FeCuGa2 (P4/mmm), +2.4% uniaxial strain along [001]
functional: DFT-PBEsol
M$_{orb}$ for the most magnetic atomic species: 0.076 μ_B
strain-induced change in total energy: 1.440 meV/atom
uniaxial stress (tension positive): 1.688 GPa